Simulation summary

## HCOOH* → CHOH* + O* on Ir(111) precovered with 7.8 Cl/nm², 1.03 nm² cell
rev-vdW-DF2 results
remark: this method missed its lab check on clean surfaces' barriers; the layer rearranges into a higher form than its reference, and a lower one may exist; the search may have missed a lower arrangement of the layer; it binds differently on the clean surface
energy of the transition state less that on the clean surface, both relative to the gas: 1.15 eV

## 3C-carborundum (F-43m), interstitial Mn (Mn_i), charge +1
GGA-PBEsol results
on-site force constant of Mn (in any direction): 36.1 eV/Å²

## alpha-cristobalite SiO2 (101) surface carrying 4.9 × 10¹⁴ single silanols/cm², band of the Si-O stretch of O bonded to Hf and Si (mixed with the Hf-O stretch of O bonded to Hf and Si; one mode per cell) at the reacting site before the step O-HfI3* + NH3 → O-HfI2(NH2)* + HI (earlier: HfI4 binds at O-H and loses I as HI), 1.6 nm² cell
GGA-PBEsol results
mean length of the stretching bonds: 1.632 Å

## reaction Pt(CH3)2(CO)2* → Pt(CH3)(CO)2* + CH3* on Si-terminated PtSi(011) (axes b < a < c) precovered with 15.8 Si per nm², 1.58 nm² cell
optB88-vdW//rev-vdW-DF2 results
remark: the same calculation in rev-vdW-DF2 missed its lab check on clean surfaces' barriers; the surface itself rearranges; the barrier may be too high, as the path starts above the reactants' lowest state; the search may have missed a lower arrangement of the layer
activation barrier from the adsorbed reactant: 0.68 eV

## amorphous Zn2SiO4, reaction Si-O + CH3OH → Si-OCH3 + H-O of one molecule with one Si-O bond, at one 1.62 Å bond picked as typical, with the attacked Si bonded to 4 O, and the leaving O to 1 Si and 2 Zn at angles of 120° and 141° to the bond, at the transition state
r2SCAN+rVV10 results
remark: a learned potential made the glass; other bonds change too; leaves out any barrier to the bond's final parting
distance from the attacked Si to the leaving O: 1.68 Å
distance from the attacked Si to the molecule's O: 2.66 Å
distance from the molecule's O to the transferred H: 1.44 Å
distance from the leaving O to the transferred H: 1.04 Å

## amorphous AlOF, ligand transfer F* + SiHCl(CH3)2 → H* + SiFCl(CH3)2, which hands H to a top Al atom (originally bonded to 4 F and 2 O), 1.39 nm² cell
ωB97M-V//r2SCAN+rVV10 results
remark: r2SCAN+rVV10 missed its lab check on barriers; a lower path may exist; includes a rearrangement after desorption; one site of one small amorphous model; the barrier may be largely the molecule's release from another site; the starting site has a lower form
overall barrier (largest rise from any state to a later one, desorption included): 1.86 eV

## β-ZrF4(100) with one extra ZrF4 unit, ligand transfer F* + B(CH3)3 → CH3* + BF(CH3)2, which hands CH3 to the added Zr atom (originally bonded to 6 F), 1.54 nm² cell
r2SCAN+rVV10 results
remark: this method missed its lab check on barriers; a lower path may exist
activation barrier (from the adsorbed state): 0.54 eV
transition-state energy (relative to the separated reactants): 0.19 eV
reverse barrier (from the adsorbed products): 0.05 eV
overall barrier (largest rise from any state to a later one, desorption included): 1.19 eV

## nitrogen on the oxygen site near the interface of a-HfO2 on a-InGa3Zn2O8, 2.3 Å into the amorphous InGa3Zn2O8 from interface 1, at a site bonded to 2 Ga + 1 In
TASK results
remark: one site in one model; shallow levels aren't counted; includes a wider rearrangement of the stack; a more oxidized form may be more stable; its depth differs with its charge
stable charge with the Fermi level at the VBM of amorphous InGa3Zn2O8: 5 e
stable charge with the Fermi level at the CBM of amorphous InGa3Zn2O8: -1 e